First-principles data

Calculations on a neutral Sn vacancy (site 1 of 2) in Ti12InSn3 (Pmmm) (32-atom cell) with r2SCAN meta-GGA yield a DOS near E$_{F}$ (about ±0.4 eV) of 1.475 states/eV per atom.